First-principles data

Formula  System  Functional  Remark  log10 of the Mo(110)/Ta<sub>2</sub>O<sub>5</sub> uptake rate ratio at 250 °C  log10 of the Mo(110)/Ta<sub>2</sub>O<sub>5</sub> uptake rate ratio at 400 °C  log10 of the Mo(110)/Ta<sub>2</sub>O<sub>5</sub> uptake rate ratio at 550 °C
bare Mo(110) versus amorphous Ta2O5 with 4.7 OH per nm²  initial uptake of MoOCl4 with no inhibitor, precursor at 10 Pa  transition-state theory on r²SCAN+rVV10 (no better than guessing on published processes)  this method missed its lab check on sticking probabilities; first steps on ideal surfaces, not a film's selectivity; one patch of a glass that a learned potential made; the slab has a lower form; this approach missed its lab check on selectivity; uptake on Mo(110) may be too high  0.0  0.0  0.0